Simulation summary

ZnTe (space group P63mc), started as P63mc (form 2) by r2SCAN -> energy relative to the P63mc (form 1) phase 0.510 meV per atom